{"compound": "InPtMg", "space_group": "F-43m", "method": "RPA on RPBE's orbitals, for r2SCAN's lowest face", "surface energy γ (RPA) [J/m^2]": 0.95}
{"compound": "β-MoB", "space_group": "Cmcm", "method": "RPA on RPBE's orbitals, for r2SCAN's lowest face", "surface energy γ (RPA) [J/m^2]": 2.92}
{"compound": "NiSc", "space_group": "Pm-3m", "method": "RPA on RPBE's orbitals, for r2SCAN+rVV10's lowest face", "surface energy γ (RPA) [J/m^2]": 1.60}
{"compound": "Ni3Ta", "space_group": "Pmmn", "method": "RPA on RPBE's orbitals, for r2SCAN's lowest face", "surface energy γ (RPA) [J/m^2]": 2.63}